AlLiNaKH<sub>6</sub> (space group F-43m); DFT (LDA); effective mass of electrons 0.50 m_0